Simulation summary

When CdMg2K3F9 [P-3m1] is calculated with DFT (PBEsol), the energy of mixing from KMgF3 and KCdF3 in the Pm-3m structure is 2.540 meV/atom.